Simulation summary

When BaHfS3 (Pnma) (temperature: 100) is calculated with r2SCAN+rVV10, the lattice thermal conductivity in its best direction at 100 K by the Boltzmann equation in r2SCAN is 5.75 W/(m K), the mean lattice thermal conductivity with one isotope of each element at 100 K by the Boltzmann equation in r2SCAN is 5.53 W/(m K), the share of the heat-carrying phonons' scattering that is by four-phonon collisions at 100 K by the Boltzmann equation in r2SCAN is 3.4 %, the free path beyond which half of the heat is carried at 100 K by the Boltzmann equation in r2SCAN is 37.6 nm, the lattice thermal conductivity along a at 100 K by the Boltzmann equation in r2SCAN is 5.75 W/(m K) and the lattice thermal conductivity along b at 100 K by the Boltzmann equation in r2SCAN is 5.69 W/(m K).